Calculated properties

Task: estimate the PBE0 result for trigonal Sr2SiMnO6 (space group #164) (remark: not the ground state).
Answer: calculated E_gap 4.46 eV

Task: estimate the SevenNet-l3i5 (machine-learned potential) result for tetragonal W3ReO12 (space group #123).
Answer: arithmetic mean of the Voigt and Reuss shear moduli 114.3 GPa, modulus of elasticity (Hill average) 293.2 GPa, elastic stiffness constant C11 587.5 GPa, elastic stiffness constant C12 42.25 GPa, elastic stiffness constant C13 40.17 GPa and elastic stiffness constant C33 603.9 GPa